First-principles data

[GLLB-SC] ordered AlSb₀.₅P₀.₅ [No. 115]: calculated electronic band gap = 1.3 eV
[PBE+D2] RuCuTi₂ [No. 123], at the lattice parameters of RuCuAl₂: calculated electronic band gap = 0.0 eV
[HSE06+D3(BJ)] Al3PAs2 [P3m1], -2% biaxial strain in the (10-10) plane: calculated electronic band gap = 1.9 eV
[TPSS] CsCl-type YCu: calculated electronic band gap = 0.0 eV; vs experiment: band gap = 0 eV (B2 (CsCl type), a metal, no gap)
[HSE06@PBE] rock-salt LiCl [No. 225], (110) plane strained biaxially by -3%: calculated electronic band gap = 7.8 eV; vs experiment: unstrained LiCl (rock salt, Fm-3m): band gap = 9.4 eV (mostly low-temperature values)
[DFT-PBE] NiAs-type PtSn [No. 194]: calculated electronic band gap = 0.0 eV; vs experiment: band gap = 0 eV (B8_1, a metal, no gap)
[DFT-r2SCAN] InAlO₃ [No. 160]: calculated electronic band gap = 2.9 eV
[DFT-HSE06] Li₂CN₂ [No. 139]: calculated electronic band gap = 4.9 eV